r2SCAN run on Ca₂Cu₄Ga₃ in Cmce, No. 64 finished: absorption of a small sphere in water (400 to 700 nm) = 24 μm²/μm³, absorption of a small sphere in water (700 to 1350 nm) = 2.9 μm²/μm³